First-principles data

BEEF-vdW predicts that MnRh2Ga (Fm-3m) (-0.75% uniaxial strain along [001]) has a mean atomic volume of 14 Å3/atom.

DFT (PBEsol) predicts that ScAgS2 (P-3m1, trigonal) has an elastic tensor component C13 of 58.54 GPa, an elastic tensor component C33 of 145.4 GPa, an elastic tensor component C44 of 12.14 GPa, a VRH Poisson's ratio of 0.370, a longitudinal acoustic velocity (polycrystalline average) of 4.899 km s⁻¹ and a polycrystalline transverse sound velocity of 2.228 km s⁻¹.

DFT (PBEsol) gives Ba2SrMn2O8 (R-3m, rhombohedral) a maximum site-projected spin moment of 1.436 μB.

r2SCAN meta-GGA gives TaIrNi (P63/mmc, hexagonal) a DOS near E_F (about ±0.2 eV) of 0.252 states/eV per atom, an intraband plasma frequency ω_p (isotropic average) of 2.977 eV, an intraband plasma frequency ω_p (E ∥ ab) of 2.527 eV, a Drude plasma energy ħω_p along the c axis of 3.717 eV, a ρ_0λ averaged over transport directions of 26.94 10⁻¹⁶ Ω m² and a resistivity–mean free path product in the basal plane of 38.52 10⁻¹⁶ Ω m².

r2SCAN+D3(BJ) gives Ge3Ga3Sb3SeS2 (P31m) (-2% uniaxial strain along [11-20]) an E_strain of 2.805 meV per atom and a stress along the uniaxial loading direction (positive for tension) of -1.708 GPa.

r2SCAN meta-GGA predicts that NbIrCo (P63/mmc, hexagonal) (under an applied pressure of 4 GPa) (remark: without LO-TO splitting) has a highest optical phonon frequency at Γ of 255 1/cm.

r2SCAN meta-GGA gives gamma-magnesium orthogermanate (+3.6% strain applied along the [001] axis) a lowest q = 0 optical phonon frequency ν_opt (minus sign if imaginary) of 193.6 1/cm, an average κ_L at room temperature of 27.19 W/m·K, a lattice thermal conductivity perpendicular to the c axis at room temperature of 28.46 W/m·K, a lattice thermal conductivity κ_L along c at room temperature of 24.66 W/m·K and a direction-averaged lattice contribution to the thermal conductivity at room temperature with every element isotopically pure of 28.18 W/m·K.

PET-OMAD-S (machine-learned potential) gives VPt (P4/mmm, tetragonal) a Θ_D (elastic) of 446.1 K.

DD-RSH-CAM gives Ga3AlP4 (Amm2, orthorhombic) a calculated direct band gap of 2.350 eV.

r2SCAN+rVV10 gives strontium tetrasulfide (P2/m, monoclinic) (remark: doubtful) a DOS near E_F (about ±0.2 eV) of 0.419 states/eV per atom.

PET-OMat-S+D3(BJ) (machine-learned potential) predicts that antimony(III) oxide (P21/c, monoclinic) ((010) biaxial strain, ε_∥ = -3.6%, ε_⊥ = 0) has an E_strain of 18.90 meV per atom and a mean in-plane stress σ_∥ (positive = tensile) of -5.741 GPa.

SevenNet-0 (machine-learned potential) gives TaMoIr10 (C2/m) (remark: without LO-TO splitting) a highest optical phonon frequency at Γ of 174 1/cm.